crystal, symmetry, case, method, remark, formation energy from the elements [eV/atom]
RuPdPtNi, No. 47, -, vdW-DF-cx, -, 0.13
LaCo4In4, No. 194, -, GGA-PBE, -, 0.05
PbZnTe2, R-3m, -, PET-MAD-S 1.6 (machine-learned potential), -, -0.36
Pb2PTaO6, No. 38, -, GGA-PBEsol, -, -1.88
tetragonal perovskite LaLiTi2O6, -, -, MACE-MPA-0 (machine-learned potential), -, -3.16
Au7GeSi, No. 156, -, r2SCAN+rVV10, doubtful: it includes the strain energy of another functional's geometry, 0.16
PbSiN2, No. 156, -, WC, doubtful: it includes the strain energy of another functional's geometry, -0.20
hexagonal InGaO3, -, -, GGA-PBEsol, -, -1.79
W6HgSiSe6, No. 174, -, WC, -, -0.06
PtCu3Sn4, No. 10, -, rVV10, doubtful: it includes the strain energy of another functional's geometry, -0.11
Sr2FeH6, Fm-3m, -, MACE-MPA-0 (machine-learned potential), -, -0.57
Al3Se2S, No. 8, -, PET-OMAD-S+D3(BJ) (machine-learned potential), -, -0.69
ZrTi3Si2Ge2, Pm, -, GGA-PBE, doubtful: it includes the strain energy of another functional's geometry, -0.68
CdI2, -, two-dimensional (2D) nanosheet, GGA-PBEsol, -, -0.76
CsV3SbO9, No. 31, -, PBE+U, -, -2.29
LaYAu2Bi4, No. 99, -, PET-OMat-S (machine-learned potential), -, -0.57
BAl3As4, Amm2, -, PET-OMat-S+D3(BJ) (machine-learned potential), -, -0.17
MnVC2, No. 187, -, GGA-PBEsol, -, -0.17
TiTaO4, I-4m2, -, GGA-PBE, -, -2.84
ZrTa3Si4, No. 25, -, LDA, doubtful: it includes the strain energy of another functional's geometry, -0.34
TiZr3N4, No. 65, -, GGA-PBE, -, -1.72
GeCdZn2O4, No. 6, -, optB88-vdW, -, -1.52
KLaSn2O6, No. 123, -, GGA-PBEsol, -, -2.02
HfSi6C4Ge3, No. 160, -, LDA, -, 0.08